4H-SiC [P63mc], Ta on C's site, 4H polytype, quasi-cubic (k) C site, charge +3, Ta relaxed off the site, like an interstitial beside a vacancy, no free-carrier scattering, 1e20 defects/cm³
functional: HSE06 (partly with r2SCAN force constants) + T-matrix and Boltzmann transport
remark: the same calculation in r2SCAN missed its lab check on dopants that give free carriers; from a small supercell, whose images affect the defect strongly
mean phonon-defect scattering rate τ⁻¹ at 2 THz from the mass perturbation V_M alone: 4.1 ns⁻¹
mean phonon-defect scattering rate τ⁻¹ at 3 THz from the mass perturbation V_M alone: 49 ns⁻¹
mean phonon-defect scattering rate τ⁻¹ at 4 THz from the mass perturbation V_M alone: 660 ns⁻¹
mean phonon-defect scattering rate τ⁻¹ at 6 THz from the mass perturbation V_M alone: 150 ns⁻¹
mean phonon-defect scattering rate τ⁻¹ at 8 THz from the mass perturbation V_M alone: 64 ns⁻¹
mean phonon-defect scattering rate τ⁻¹ at 12 THz from the mass perturbation V_M alone: 80 ns⁻¹

ZnInGaO4 [R3m], Mg-on-Zn substitution, ordered approximant, 1×10²⁶ neutral defects/m³
functional: HSE06 (partly with r2SCAN force constants) + T-matrix and Boltzmann transport
remark: the same calculation in r2SCAN missed its lab check; the real, disordered material conducts heat much less well
mean phonon-defect scattering rate τ⁻¹ at 1.5 THz from the mass perturbation V_M alone: 0.17 ns⁻¹

bixbyite In2O3 [Ia-3], Co on In's site, S6-symmetric In site, charge +1, 1 unpaired electron, no free-carrier scattering, 1e20 defects/cm³
functional: PBEsol (partly with r2SCAN force constants) + T-matrix and Boltzmann transport
remark: the same calculation in r2SCAN missed its lab check on dopants that give free carriers; leaves out scattering by the defect's spin or reorientation; the change in the bonds probably reaches beyond the atoms calculated; sensitive to a small gap between the defect's levels
mean phonon-defect scattering rate τ⁻¹ at 0.5 THz from the mass perturbation V_M alone: 0.0040 ns⁻¹
mean phonon-defect scattering rate τ⁻¹ at 1 THz from the mass perturbation V_M alone: 0.062 ns⁻¹
mean phonon-defect scattering rate τ⁻¹ at 1.5 THz from the mass perturbation V_M alone: 0.31 ns⁻¹
mean phonon-defect scattering rate τ⁻¹ at 2 THz from the mass perturbation V_M alone: 1.1 ns⁻¹
mean phonon-defect scattering rate τ⁻¹ at 3 THz from the mass perturbation V_M alone: 10 ns⁻¹
mean phonon-defect scattering rate τ⁻¹ at 4 THz from the mass perturbation V_M alone: 23 ns⁻¹

monoclinic HfO2 [P2_1/c], Mg-on-Hf substitution, charge state +1, 1 unpaired electron, free-carrier scattering neglected, defect concentration 1 × 10²⁰ cm⁻³
functional: r2SCAN + T-matrix and Boltzmann transport
remark: this method missed its lab check on dopants that give free carriers; leaves out scattering by the defect's spin or reorientation; the host's anharmonic force constants fit less well than usual; rough, as a distortion around the defect is nearly unstable
mean phonon-defect scattering rate τ⁻¹ at 1.5 THz from the mass perturbation V_M alone: 0.75 ns⁻¹
mean phonon-defect scattering rate τ⁻¹ at 2 THz from the mass perturbation V_M alone: 2.3 ns⁻¹
mean phonon-defect scattering rate τ⁻¹ at 3 THz from the mass perturbation V_M alone: 13 ns⁻¹
mean phonon-defect scattering rate τ⁻¹ at 4 THz from the mass perturbation V_M alone: 38 ns⁻¹
mean phonon-defect scattering rate τ⁻¹ at 6 THz from the mass perturbation V_M alone: 51 ns⁻¹
mean phonon-defect scattering rate τ⁻¹ at 8 THz from the mass perturbation V_M alone: 18 ns⁻¹